Q: What does r²SCAN+rVV10 give for the reaction Mg-O + H2O → Mg-OH + H-O of one molecule with one Mg-O bond in amorphous CaMgSi2O6 (at one 2.01 Å bond picked as typical, with the attacked Mg bonded to 6 O, and the leaving O to 1 Si, 2 Mg and 1 Ca at angles of 100°, 110° and 126° to the bond) (remark: a learned potential made the glass; the attacked bond doesn't fully break)?
A: The calculated supercell bandgap at the Γ point in the transition state is 4.42 eV and the calculated Γ-point band gap of the product supercell is 4.51 eV.

Q: What does r²SCAN+rVV10 on rev-vdW-DF2 geometries give for an ordered monolayer of the thiol C6H5F9S (R-SH → RS* + H*, R = 1H,1H,2H,2H-perfluorohexyl, H* on a surface anion) on Al2O3(0001) (α phase, clean surface) (2.56 molecules/nm², 1 per cell) (remark: not checked against measurements)?
A: The monolayer formation energy per molecule from the uncoated substrate and the vapor (negative values favorable) is -2.50 eV.

Task: estimate the r²SCAN molecular dynamics result for one impact of a neutral 8 eV He atom on bare W(100) slab (normally incident, aimed 1.81 Å from one top-layer W atom and 1.89 Å from another, substrate temperature 0 K, depths relative to the highest substrate atom, negative above it) (remark: one trajectory, not a mean).
Answer: kinetic energy of the impinging particle at a simulation time of 26.5 fs 1.36 eV, kinetic energy of the impinging particle at a simulation time of 33.8 fs 0.03 eV, kinetic energy of the impinging particle at a simulation time of 45.9 fs 2.49 eV, kinetic energy of the impinging particle at a simulation time of 55.9 fs 4.88 eV, kinetic energy of the impinging particle at a simulation time of 60 fs 5.59 eV and kinetic energy of the impinging particle at a simulation time of 67.7 fs 6.14 eV

Q: What does transition-state theory on RPBE//r²SCAN+rVV10 give for the etch step (*O)2SiF2 + CF3(g) → (*O)SiF2(CF3) + *O• (CF3• breaking the Si-O back bond, from the Si side) on non-crystalline SiO2 bearing 4.1 fluorine atoms per nm² (site with one Si having initial d(Si–F) = 1.56, 1.58 Å and d(Si–O) = 1.60, 1.61 Å, breaking the 1.61 Å bond, cell area 1.45 nm²) (remark: r2SCAN+rVV10 missed its lab check on barriers; a lower path may exist; one patch of a glass that a learned potential made; one site of one small amorphous model; semilocal DFT tends to lower or remove radicals' barriers; the surface is metastable, as it has a lower form)?
A: The log₁₀[r(1 Torr, 25 °C)/s⁻¹] for reaction from the gas phase (r per free site) is -47.2, the log₁₀[r(1 Torr, 250 °C)/s⁻¹] for reaction from the gas phase (r per free site) is -26.2 and the log₁₀[r(1 Torr, 600 °C)/s⁻¹] for reaction from the gas phase (r per free site) is -14.9.